Computed values

HSE06 predicts that Sn2GeSi5 (space group P-42m) has a calculated band gap of 0.76 eV.
r2SCAN predicts that Ga6Si5 (space group R-3c) (on the lattice of Al6Si5) has a lowest optical phonon at the zone centre (negative if imaginary) of 52.95 cm⁻¹.
PET-MAD-S 1.6 (machine-learned potential) predicts that Ca2Cu3Si (space group R-3m) has a lowest optical phonon at the zone centre (negative if imaginary) of 97.83 cm⁻¹.
PBEsol gives Cd5HgSe2Te4 (space group C2) a transverse speed of sound in a polycrystal of 1.521 km/s and an elastic Debye temperature of 160.2 K.
r2SCAN predicts that Ag2Al2SSe3 (space group C2) has a density of 4.723 g/cm³, a mean distance to the nearest neighbour of 2.385 Å, a lattice constant a of 12.23 Å, a lattice constant b of 5.986 Å, a lattice constant c of 5.880 Å and a β of the conventional cell of 118.3 °.
r2SCAN+rVV10 gives ZrNiAuAl (space group P-6m2) a formation energy of -0.62 eV/atom.
PET-OMAD-S (machine-learned potential) gives Cu2AgAl3O6 (space group C2/m) a shear modulus (Hill average) of 70.66 GPa, a Young's modulus (Hill average) of 186.4 GPa, a highest zone-centre vibration of the computed cell of 727.6 cm⁻¹, an energy of mixing from CuAlO2 and AgAlO2 in the R-3m structure of 14.50 meV/atom, a Poisson's ratio (Hill average) of 0.319 and a longitudinal speed of sound in a polycrystal of 6.921 km/s.
PBEsol predicts that RbMg4P2As (space group P4/mmm) has an elastic constant C13 of 9.14 GPa, an elastic constant C33 of 42.01 GPa, an elastic constant C44 of 4.10 GPa and a Poisson's ratio (Hill average) of 0.288.
DD-RSH-CAM gives Na2MgSnSe4 (space group I-4) a calculated smallest direct gap of 3.455 eV.
SevenNet-l3i5 (machine-learned potential) predicts that TiV2N (space group P4/nmm) has a volume of 11.8 Å³/atom.
r2SCAN gives CaZn3W4O16 (space group P2) a static dielectric constant of 17.8.
PBEsol predicts that HfAuZn2 (space group F-43m) has a volume of 16.4 Å³/atom.
rSCAN predicts that Mg3HgO4 (space group Pmm2) has a density of states within about 0.2 eV of the Fermi level of 0.015 states/eV per atom.
PBEsol gives AuAsO2 (space group P21/m) a density of 8.719 g/cm³, a mean distance to the nearest neighbour of 1.918 Å, a lattice constant a of 6.118 Å, a lattice constant b of 3.061 Å, a lattice constant c of 6.647 Å and a β of the conventional cell of 111.6 °.
PBEsol predicts that Cu6InAl (space group P-6m2) has a lowest optical phonon at the zone centre (negative if imaginary) of 96.32 cm⁻¹, a resistivity from phonons at 300 K (in the basal plane) of 5.579 μΩ cm, a resistivity from phonons at 300 K (along c) of 3.927 μΩ cm, an electron-phonon coupling constant λ of 0.277 and an electrons' mean free path at 300 K of 17.43 nm.
DD-PBE0 gives KB3S5 (space group P1) (+1.2% uniaxial strain along [010]) a calculated smallest direct gap of 4.453 eV.